Simulation summary

We ran DD-r²SCANH on CHCl3 (P6_3) (external pressure of 3 GPa) and found that its calculated smallest direct gap is 8.438 eV.
We ran LDA on CdHgZnSe3 (P3m1) and found that its E_form is -0.43 eV per atom.
When GeTiS2Te2 (P-3m1) is calculated with r2SCAN, the density of states within about 0.2 eV of the Fermi energy is 0.292 states/eV per atom.
We ran r2SCAN on Mg6MnAs2 (P-62c) (remark: not the ground state) and found that its density of states within about 0.4 eV of the Fermi energy is 0.429 states/eV per atom, its near-EF spin polarization is -61.78 %, its maximum local spin moment is 4.060 μ_B and its total energy with respect to the P-62m configuration with 50% unlike-atom pairs is 58.38 meV/atom.